First-principles data

We ran r2SCAN+rVV10 on the reaction Ru(EtCp)2 → C14H17Ru* + H* (by C-H scission, on the surface's metal atoms; Ru(EtCp)2 = bis(ethylcyclopentadienyl)ruthenium) at a full inhibitor layer of butanethiol (bound by BuSH → C4H9S* + ½ H2; 5.7 per nm²), less one molecule per cell, on O-precovered Ru(0001) (θ = 0.25 ML, hcp hollows, 2×2 structure) (slab cell with a surface area of 1.76 nm²) (remark: not checked against measurements; the reference layer relaxed to a lower form) and found that its reaction energy (from the separated reactants to the adsorbed products) is 0.96 eV.